First-principles data

When monoclinic Sr2Sn3O8 (space group No. 12) is calculated with r2SCAN, the reciprocal of the direction-averaged inverse hole effective mass is 4.622 m_0.
We ran rev-vdW-DF2 on Rb2KAt3 (space group P-3m1) and found that its reciprocal of the direction-averaged inverse hole effective mass is 0.904 m_0.
We ran TASK on monoclinic WMoS2Te2 (space group No. 6) and found that its reciprocal of the direction-averaged inverse hole effective mass is 0.834 m_0 and its median energy of optical transitions is 3.936 eV.
When Mg6SeSTe4 (space group Cm) is calculated with rMS-RPBEl, the reciprocal of the direction-averaged inverse hole effective mass is 0.768 m_0 and the excess enthalpy over a mechanical mixture of Imm2 Mg3STe2 and Imm2 Mg3SeTe2 is 0.469 meV per atom.